compound, symmetry, system, method, remark, result
tantalum nitride, Fm3̄m, "unsupported 0.88-nm-thick nanosheet with (100) faces, made, conduction along [001] at 300 K, 4 atomic planes thick", DFT (r2SCAN), not checked against measurements, width-normalized ballistic conductance 14.4 G₀/nm; ballistic conductance per unit cross-sectional area 1.27 ×10¹⁵ S/m²; (G_bal/A)/(G_bal/A)_bulk 0.856; electrical conductivity normalized to the bulk value for the same constant relaxation time 0.804
wurtzite gallium nitride, P6₃mc, "molybdenum atom occupying a gallium lattice site, charge +1, spin 1, about C3v symmetry, nucleus: Ga with 4 N at 1.94 to 1.98 Å, 3.27 Å from the atom with the most spin, mean of 3 alike", DD-PBE0 on HSE06 geometries, the isotropic part lacks core polarization, isotropic hf interaction constant a of ⁶⁹Ga 33.8 MHz; ⁶⁹Ga anisotropic hyperfine parameter b (A∥ = a + 2b) 2.21 MHz
ordered In₀.₂₅Al₀.₇₅As, P4̄3m, "potassium interstitial, ordered alloy, at the chemical-potential limit that minimizes the defect formation energy, μ_K = -0.97 eV referenced to the element", r²SCAN with HSE06 band edges, a lower state may be missing; not checked against measurements, defect formation energy of the +1 charge state for E_F at the valence band edge 2.25 eV; E_form (E_F at midgap) 3.33 eV
gaseous FeO(OH), -, name: hydroxooxoiron, binary-encounter-Bethe (BEB) theory on G0W0 levels//ωB97X-D3(BJ), not checked against measurements; a ground state's spin is unsure, total electron ionization cross section at 12 eV 0.172 Å²; total electron ionization cross section at 15 eV 0.983 Å²; total electron ionization cross section at 20 eV 2.41 Å²; total electron ionization cross section at 30 eV 4.45 Å²; total electron ionization cross section at 50 eV 6.46 Å²; total electron ionization cross section at 70 eV 7.17 Å²
CuAu-I ordered In₀.₅Ga₀.₅As, -, "pair made of an indium vacancy and a tin atom occupying an indium lattice site, ordered alloy, ground-state structure in each charge state", hybrid DFT (HSE06), the spin is unsure; it may have changed its form; not checked against measurements, (0/-1) charge transition level above the VBM at +2% biaxial strain in the (001) plane 0.237 eV
amorphous In-Ga-Zn-O (In:Ga:Zn = 1:4:1), -, "Ga atom (bonded to 4 O; 3.77 Å from the defect) at an O vacancy holding one H (charge -1; as H on metal; the missing O was bonded to 2 Ga and 1 Zn; nearest metals Zn at 1.6 Å, Ga at 1.7 Å, Ga at 1.9 Å, Ga at 3.2 Å and Ga at 3.2 Å)", LAK on r²SCAN geometries, "such values missed their lab check; a learned potential made the glass; metals trap two of the electrons, and in HSE06 such forms are almost never as stable as charge +1", ⁷¹Ga QCC (C_Q) 19.1 MHz
"hydroxylated bixbyite In2O3(111), with 3.4 bridging OH per nm²", -, "O atom (in C2H6InO3; bonded to C and O) of the adsorbed product of the step O-InMe2* + O3 → O-InMe(CH2-OOOH)* (earlier: InMe3 binds at O-H and loses Me as CH4), coverage 0.56 per nm²", r²SCAN ΔSCF on r²SCAN+rVV10 geometries, "not checked against measurements; the product may have lower forms; less sure, as electrons probably drifted into a level that the hole pulls down", O 1s BE shift (reference: O attached to O in O₃ vapor) -3.93 eV; O 1s binding-energy shift due to final-state effects (relative to O bonded to O in O₃ gas) -2.59 eV
SiO₂ on (001) silicon, -, "O atom (bonded to 2 Si at 1.62 Å with an angle of 131°; 3.7 Å from the defect's centre; 2.9 Å into the amorphous SiO2 from the interface) at a Si dangling bond (backed by three Si, a model of the Pb1 centre) with added F (charge 0; at the interface) in a stack", hybrid DFT (HSE06), one small model of the interface, ground-state intrinsic atomic orbital charge q_IAO of O -0.92 e
wurtzite Al₀.₇₅Sc₀.₂₅N with 8.33% Mg and 8.33% Zr on the cation sublattice, -, "stress-free, single Al₂₈Sc₁₂Zr₄Mg₄N₄₈ special quasirandom structure, collective polarization reversal through the hexagonal-BN-like intermediate", r²SCAN+rVV10, -, mean anion travel with respect to the cation sublattice 1.010 Å; average dynamical charge per anion along the switching path -3.03 e
amorphous Ga-Zn oxide (Ga:Zn = 5:1), -, "Ga atom (neighbours O at 1.84, 1.84, 1.87 and 1.87 Å; nearest metal Ga at 2.92 Å; 2.0 Å from the defect) at an O vacancy (charge +2; the missing O was bonded to 3 Ga; nearest metals Ga at 1.8 Å, Ga at 2.0 Å, Ga at 2.4 Å, Ga at 3.2 Å and Ga at 3.2 Å)", HSE06 on r²SCAN geometries, such values missed their lab check; a learned potential made the glass, ⁷¹Ga QCC (C_Q) 28.3 MHz; EFG tensor asymmetry 0.28
zinc-blende indium phosphide, F4̄3m, "potassium atom occupying an indium lattice site, q = -2, K relaxed off-site, no electron–phonon scattering, defect density 1e20 cm⁻³", PBEsol (partly with r²SCAN force constants) + T-matrix and Boltzmann transport, the same calculation in r2SCAN missed its lab check on dopants that give free carriers; the defect's scattering is probably a little low, average defect scattering rate of 0.5 THz phonons from the force-constant difference alone 0.42 ns⁻¹; average defect scattering rate of 1 THz phonons from the force-constant difference alone 170 ns⁻¹; average defect scattering rate of 1.5 THz phonons from the force-constant difference alone 98 ns⁻¹; average defect scattering rate of 2 THz phonons from the force-constant difference alone 77 ns⁻¹; average defect scattering rate of 3 THz phonons from the force-constant difference alone 20 ns⁻¹
amorphous In-Ga oxide (In:Ga = 1:5), -, "Ga atom (neighbours O at 1.84, 1.93, 1.96 and 1.98 Å; H at 1.71 Å; nearest metal Ga at 2.66 Å; 1.71 Å from the defect) at interstitial H (charge -1; as H on metal; nearest metals Ga at 1.7 Å, Ga at 1.8 Å, Ga at 2.7 Å, Ga at 3.2 Å and Ga at 3.2 Å)", LAK ΔSCF on r²SCAN geometries, "not checked against measurements; a learned potential made the glass; usually not the lowest form at this charge; without the cell's charged background, about 0.2 eV higher per unit of positive charge", Ga 2p XPS binding energy shift vs. the mean over Ga atoms in the defect-free film -0.30 eV
"GaMe3 adsorbed on AlN(10-10), with one NH2 on each top Al and one H on each top N", -, "coverage 1.08 per nm², intact", r²SCAN+rVV10, not checked against measurements, adsorption energy (negative if bound) -1.08 eV
hydrogen at an interstitial site near the junction of orthorhombic-phase Hf₀.₅Zr₀.₅O₂(100) and amorphous SiO₂, -, "on the a-SiO₂ side, 1.8 Å from interface 1, bonds: 1 O at charge +1, 1 Si at charge -1", hybrid DFT (HSE06), one site in one model, "spin-only total magnetic moment of the supercell, charge state +1 0.00 μ_B; d(H–O), shortest bond of the H atom, q = +1 0.973 Å; IAO charge of the H atom, charge state +1 0.41 e"
amorphous In-Ga-Zn-O (In:Ga:Zn = 1:3:2), -, "O atom (bonded to 2 In, 1 Ga and 1 Zn; to 2 In and 1 Ga without the defect; 3.89 Å from the defect) at interstitial H (charge -1; as a hydroxyl; nearest metals Ga at 2.3 Å, Zn at 2.4 Å, Zn at 2.7 Å, In at 2.8 Å and Ga at 2.8 Å)", LAK on r²SCAN geometries, "such values missed their lab check; a learned potential made the glass; metals trap two of the electrons, and in HSE06 such forms are almost never as stable as charge +1; includes a lasting rearrangement of the glass", oxygen-17 quadrupolar coupling C_Q 4.25 MHz
bilayer of GaSe-type Ga2SeTe (Se-Ga-Ga-Te from the bottom) with its upper layer shifted 5/12 of the cell's long diagonal from AbbA AbbA stacking, -, "sites lettered from the bottom, anions in capitals, AbbA BccB is at 1/3", r²SCAN+rVV10, not checked against measurements, E − E(AbbA BccB) 9.82 meV per unit cell; interlayer spacing d (between the facing atomic planes) 3.477 Å; potential step (top vacuum minus bottom vacuum) 670.1 mV
the gas-phase ligand exchange TiH(CH3)Cp2 + SiH4 → TiH2Cp2 + SiH3CH3, -, -, transition-state theory with Eckart tunneling on r²SCAN-D4//ωB97X-D3(BJ), not checked against measurements, log10 of the high-pressure-limit rate constant (cm³ molecule⁻¹ s⁻¹) at 100 °C -22.9; log10 of the high-pressure-limit rate constant (cm³ molecule⁻¹ s⁻¹) at 200 °C -21.3; log10 of the high-pressure-limit rate constant (cm³ molecule⁻¹ s⁻¹) at 300 °C -20.2; log10 of the high-pressure-limit rate constant (cm³ molecule⁻¹ s⁻¹) at 400 °C -19.4
"elementary step SiH₂I₂* → SiHI₂* + H* on the Si-precovered (15.8 per nm²) Si-terminated PtSi(011) surface, axes b < a < c", -, in-plane cell area 1.58 nm², harmonic transition-state theory on optB88-vdW//rev-vdW-DF2, the same calculation in rev-vdW-DF2 missed its lab check on clean surfaces' barriers; the surface itself rearranges; the layer rearranges into a lower form than its reference; an adsorbed state may be short-lived; the search may have missed a lower arrangement of the layer, "log10 of the reverse rate coefficient in s⁻¹ per surface site at 300 °C, for unit coverages of the reacting species -3.8"
H₃O⁺-mediated Zr–O bond hydrolysis in Zr(OH)₃–OZr(OH)₃ (ZrO₂ cluster model) in aqueous solution, -, "microsolvated by 6 additional H2O, c(etchant) = 1 mol/L, bond hydrolysis", PBE0-D3(BJ)/SMD//B3LYP-D4, "this method missed its lab check; includes the metal's uptake of water; the metal may hold too few waters; forms with a further bridge, which can be much lower, were left out", "Gibbs free energy of the reactant complex relative to the separated reactants at 25 °C -105.9 kJ mol⁻¹; Gibbs energy of the transition state relative to the separated reactants (Zr-O forms and Zr-O breaks, 25 °C) -39.7 kJ/mol; Gibbs free energy change from the separated reactants to the product complex at 25 °C -74.3 kJ mol⁻¹"
niobium trialuminide, I4/mmm, "vacancy-mediated beryllium diffusion, substitutional on the Al site, paired with V_Al", optB86b-vdW on r²SCAN geometries, not checked against measurements, solute–vacancy binding energy (positive = attractive) -0.09 eV
gas-phase oxidative addition MoHCp(CO)2 + H2O → MoH2Cp(OH)(CO)2, -, -, transition-state theory with Eckart tunneling on ωB97M-V//ωB97X-D3(BJ), this method missed its lab check on rates; may be far slower at low pressure, "log10 per-collision reaction probability (HPL, 100 °C) -8.9; log10 per-collision reaction probability (HPL, 200 °C) -8.0; log10 per-collision reaction probability (HPL, 300 °C) -7.4; log10 per-collision reaction probability (HPL, 400 °C) -6.9"
non-crystalline Ga-Zn oxide of metal composition Ga:Zn = 1:2, -, "O atom (bonded to 1 Ga and 2 Zn; 3.57 Å from the defect) at an O vacancy holding two H (charge +2; as one H on metal and a hydroxyl; the missing O was bonded to 1 Ga and 3 Zn; nearest metals Ga at 1.7 Å, Zn at 2.3 Å, Zn at 2.8 Å, Zn at 3.0 Å and Zn at 3.4 Å)", DFT (r2SCAN), "not checked against measurements; a learned potential made the glass; without the cell's charged background, about 0.2 eV higher per unit of positive charge; with the core hole its sign may differ", initial-state contribution to the O 1s binding energy shift from the average over O atoms in the defect-free film -0.15 eV; change in the atom's initial-state O 1s binding energy on introducing the defect 0.31 eV
Ru, P63/mmc, "ordered alloy with Os on 1 of 16 Ru sites, neutral Ru15Os cell of symmetry P-6m2", DFT-PBEsol, -, lattice constant a_avg expressed for the parent unit cell 2.693 Å; average lattice constant ⟨c⟩ in terms of the host cell 4.254 Å
otherwise clean Si(001)-2×1, -, "reaction SnCl3* → SnCl2* + Cl* (decomposition of an adsorbed fragment; the group's Cl moves to a surface Si atom that is three or more bonds from its site, and its Sn atom bonds to a surface Si atom that is three or more bonds from its site) at neighbouring atoms of two dimers in one row (Si-SnCl3 and Si-Cl), 2.36 nm² cell", HSE06-D3(BJ)//r²SCAN+rVV10, "r2SCAN+rVV10 missed its lab check on barriers; a state with two lone dangling bonds may have a lower, spin-polarized form; its electronic state is in doubt; the surface rearranged as it relaxed", E_a 0.62 eV; activation energy of the backward reaction 0.62 eV
gaseous MoClBr3, -, name: tribromochloromolybdenum, G0W0@ωB97X-D3(BJ)//ωB97X-D3(BJ), not checked against measurements, "ionization energy of occupied level 1, counted from the highest, degenerate levels grouped 8.9 eV; ionization energy of occupied level 2, counted from the highest, degenerate levels grouped 10.7 eV; ionization energy of occupied level 3, counted from the highest, degenerate levels grouped 11.0 eV; ionization energy of occupied level 4, counted from the highest, degenerate levels grouped 11.2 eV; ionization energy of occupied level 5, counted from the highest, degenerate levels grouped 11.9 eV; ionization energy of occupied level 6, counted from the highest, degenerate levels grouped 12.2 eV"
decomposition of Si₂H₆* to SiH₃SiH₂* + H* over Co/Si-terminated CoSi(100) in the presence of preadsorbed atomic chlorine (8.5 atoms/nm²), -, in-plane cell area 1.17 nm², harmonic transition-state theory on rev-vdW-DF2, "this method missed its lab check on clean surfaces' barriers; the surface itself rearranges; it may split as it lands; the layer rearranges into a higher form than its reference, and a lower one may exist", log10(k_f/s⁻¹) at 200 °C -0.5; log10(k_f/s⁻¹) at 300 °C 1.5; log10(k_f/s⁻¹) at 400 °C 2.9
m-hafnium oxide, -, "pair made of the copper interstitial and an aluminum atom occupying a hafnium lattice site, charge +3, spin 1/2, about C1 symmetry, nucleus: O with 3 Hf at 2.14 to 2.20 Å, with the most spin", r²SCAN on HSE06 geometries, -, ¹⁷O NQCC -10.4 MHz; Voronoi spin population of the atom 0.655 electrons
diamond-cubic germanium, Fd3̄m, "pair made of an indium substitutional and a carbon substitutional, at the measured lattice, charge -1, C3v symmetry, local vibrational mode: the 2nd highest of 2, mainly a stretch of In-C", DFT (r2SCAN), -, "fractional contribution of the defect's carbon atom to the kinetic energy of the mode 0.95; modal KE fraction (In neighbour, 2.28 Å from defect C) 0.02; angle between ⟨111⟩ and the displacement of the defect C atom 0 °"
reaction MoO2(acac)2* → MoO2(acac)* + acac* on Mo(321) precovered with 7.8 O per nm², -, "1.67 nm² cell, acac: acetylacetonate", rev-vdW-DF2, this method missed its lab check on clean surfaces' barriers; DFT didn't follow the whole path, forward activation barrier from the adsorbed reactant 0.92 eV; energy of the activated complex relative to the reactant in the gas phase -2.64 eV
α-cristobalite SiO₂(101) slab bearing 4.9 single silanols (≡Si-OH) per square nanometer of surface, -, "band of the antisymmetric Si-O stretch of O bonded to two Si (one mode per cell) at the reacting site before the step O-SiMe3* + Sn(NMe2)4 → O-Sn(NMe2)3* + SiMe3(NMe2) (earlier: SiMe3(NMe2) binds at O-H and loses NMe2 as HNMe2), in-plane cell area of 1.6 nm²", r²SCAN+rVV10, such values missed their lab check in r2SCAN+rVV10, harmonic vibrational wavenumber ν̃ 1085 cm⁻¹; harmonic wavenumber with deuterium substituted for hydrogen 1085 cm⁻¹
non-crystalline Ga-Zn oxide of metal composition Ga:Zn = 2:1, -, "O atom (of a hydroxyl; neighbours Ga at 1.89 Å (which has 4 O), Ga at 2.14 Å (5 O); H at 0.979 Å; 0.98 Å from the defect) at interstitial H (charge +1; as a hydroxyl; nearest metals Ga at 2.3 Å, Ga at 2.6 Å, Ga at 2.7 Å, Ga at 3.1 Å and Ga at 3.3 Å), spectral broadening 1 eV, measured ZnO peak used as the energy calibration standard", r²SCAN with a full core hole, not checked against measurements; a learned potential made the glass; includes a lasting rearrangement of the glass, X-ray absorption cross section at the single peak of the oxygen K edge 1.63 Mb
titanium nitride, Fm3̄m, "close-packed B-type step (triangular microfacet) on the Ti-terminated (111) surface, unreconstructed monolayer-high step on vicinal (553) with 11.2 Å wide terraces, second most favorable edge termination in PBEsol at the midpoint of the chemical potential range, 2-fold Ti as its least coordinated atom, N-deficient by 0.33 atoms per step repeat compared with bulk plus terraces", LDA on rescaled PBEsol geometries, such dipoles came out smaller than the few measured ones, dipole moment per step-edge period μ_step (positive for a work function decrease) 0.490 D